First-principles data

| crystal | space group | case | theory | remark | substitution energy E_sub [eV] |
|---|---|---|---|---|---|
| GaInSeTe | R3m | Bi on the Te site (BiTe), 1 out of 7 | PBE+D3 | doubtful: it includes the strain energy of another functional's geometry | 1.2 |
| hexagonal MnScO3 | - | Y on the Sc site (YSc) (site 1 of 2), 1 out of 6 | GGA-PBEsol | - | -0.2 |
| Ti | Fm-3m | Hf substituting for Ti, 1 in 27 | PET-OMat-S (machine-learned potential) | - | 0.2 |
| ZnLi3 | Fm-3m | Bi on the Zn site (BiZn), 1 out of 8 | MACE-MPA-0 (machine-learned potential) | - | -1.4 |
| HfZrTi2N4 | I-4m2 | Mo substituting for Ti (site 1 of 2), 1 in 8 | r²SCAN | doubtful: it includes the strain energy of another functional's geometry | 3.1 |
| GaSe | P-6m2 | Cd substituting for Ga (site 1 of 2), 1 in 16 | PBE+D3(BJ) | - | 1.1 |
| Bi4YLaLi6 | P2/m | Ge on the Bi site (GeBi) (next to 2 La, 7 Li and 1 Y), 1 out of 8 | SevenNet-l3i5 (machine-learned potential) | - | 0.5 |
| Ga5AlN5P | R3 | Si substituting for Ga (site 2 of 3), 1 in 10 | GGA-PBEsol | - | 0.3 |
| TaNb2TiC4 | P2/m | Sc on the Ta site (ScTa), 1 out of 4 | GGA-PBEsol | - | -0.2 |
| trigonal Se | P3221 | substitutional S impurity (SSe), 1 out of 27 | PET-OMat-S+D3(BJ) (machine-learned potential) | - | 0.0 |
| Ga3AlP2Sb2 | Cm | Se substituting for Sb (next to 2 Al and 2 Ga), 1 in 8 | PET-OMAD-S (machine-learned potential) | - | -0.9 |
| Ga3AlP4 | P-43m | Ni on the Ga site (NiGa), 1 out of 12 | LDA | doubtful | 1.8 |
| SrLi2GeS4 | I-42m | Ga on the Ge site (GaGe), (001)-oriented, in-plane biaxial strain of +0.8%, 1 of 4 sites doped | PET-MAD-S 1.6 (machine-learned potential) | - | 0.1 |
| MoW2NbSe8 | Pmm2 | Cl on the Se site (ClSe) (next to 2 Mo and 1 W), 1 out of 16 | MACE-MPA-0 (machine-learned potential) | doubtful: it includes the strain energy of another functional's geometry | 0.6 |
| In2GaAsSb2 | P3m1 | Te substituting for Sb (next to 1 Ga and 3 In), 1 in 12 | GGA-PBEsol | doubtful | -0.1 |
| MoReS3Se | P3m1 | P substituting for Se, under -3% of biaxial strain in the (0001) plane, 1 in 4 | LDA | doubtful: it includes the strain energy of another functional's geometry | -0.4 |
| TaSiC2 | P63mc | As on the C site (AsC) (next to 3 Si and 1 Ta), 1 out of 16 | GGA-PBEsol | doubtful: it includes the strain energy of another functional's geometry | 1.0 |
| SnGe2SeTe2 | P3m1 | In on the Ge site (InGe) (next to 6 Te), 1 out of 8 | r²SCAN | doubtful: it includes the strain energy of another functional's geometry | -0.4 |
| Al2GaIn2As5 | Cm | Se on the As site (SeAs) (next to 1 Al and 3 In), 1 out of 15 | r²SCAN+D3(BJ) | doubtful: it includes the strain energy of another functional's geometry | 0.3 |
| wurtzite SnC | P63mc | Sb on the Sn site (SbSn), 1 out of 18 | r²SCAN | doubtful: it includes the strain energy of another functional's geometry | 2.0 |
| PbSbS2Br | C2/m | As on the S site (AsS) (4-fold site), 1 out of 12 | GGA-PBE | doubtful | 1.3 |
| SrBaSi4 | P2/m | Al on the Si site (AlSi) (site 1 of 2), 1 out of 16 | SevenNet-0 (machine-learned potential) | - | -0.1 |
| HfSiO4 | Cmmm | Y on the Hf site (YHf), 1 out of 4 | PET-OMAD-S (machine-learned potential) | - | 2.8 |
| WNb4CN4 | P3m1 | P on the C site (PC), 1 out of 4 | r²SCAN+SOC | doubtful: it includes the strain energy of another functional's geometry | 0.9 |